ZnSe (110) with a BaNb<sub>4</sub>O<sub>6</sub> (001) overlayer by r2SCAN+rVV10 with HSE06 band edges (remark: this method failed a lab check: a barrier's change between two metals on one substrate) => n-type Schottky barrier 0.76 eV, p-type Schottky barrier 1.58 eV
Ni<sub>3</sub>C (01-12) with a Dy (10-11) overlayer by r2SCAN+rVV10 => work per unit area to separate the interface into two free surfaces 4.39 J/m^2, shortest interatomic distance across the interface 2.49 Å, contact potential difference -1.33 eV
CuGaSe<sub>2</sub> (101) with a ZnSb (010) overlayer by r2SCAN+rVV10 => work per unit area to separate the interface into two free surfaces 0.53 J/m^2, shortest interatomic distance across the interface 2.40 Å, interface dipole potential -0.57 eV
Fm-3m AgCl(110) on Cmcm CaSO4(001) by r2SCAN+rVV10 => work per unit area to separate the interface into two free surfaces 0.54 J/m^2, shortest interatomic distance across the interface 2.27 Å, interface dipole potential 0.38 eV
ScIr<sub>2</sub>/H-terminated diamond (100) by r2SCAN meta-GGA => areal energy density of the interface 1.82 J/m^2
YOF (0001) with an YF<sub>3</sub> (101) overlayer by r2SCAN+rVV10 => work per unit area to separate the interface into two free surfaces 0.82 J/m^2, shortest interatomic distance across the interface 2.26 Å, interface dipole potential 0.52 eV
a-Ta<sub>0.9</sub>Sr<sub>0.1</sub>O<sub>2.35</sub>/GaAs interface by dielectric-dependent PBE0 (remark: a learned potential made the glass; this method failed its lab check) => calculated E<sub>g</sub> of the dielectric 5.734 eV
GeS (001) with a LiPb (10-11) overlayer by r2SCAN+rVV10 => shortest interatomic distance across the interface 2.33 Å, interface dipole potential -1.49 eV
Ba<sub>2</sub>ZnAs<sub>2</sub> (010) with a NiB (010) overlayer by r2SCAN+rVV10 (remark: this method failed a lab check: work of separation) => work per unit area to separate the interface into two free surfaces 1.08 J/m^2
Ir<sub>2</sub>Si/Ge (110) by r2SCAN meta-GGA => areal energy density of the interface 1.25 J/m^2
C<sub>49</sub>-TiSi<sub>2</sub>/Si (111), with La segregation by r2SCAN with HSE06 band edges (remark: this method failed its lab check) => n-type Schottky barrier 0.30 eV, p-type Schottky barrier 0.82 eV
cubic CdS (110)/AlInP<sub>2</sub> (112) [zincblende (110)] heterointerface, coincidence cell 2 by r2SCAN+rVV10 (remark: not checked against measurements) => valence band offset ΔE<sub>v</sub> (positive if lower in AlInP<sub>2</sub>) -0.69 eV, conduction band offset ΔE<sub>c</sub> (positive if lower in AlInP<sub>2</sub>) -0.98 eV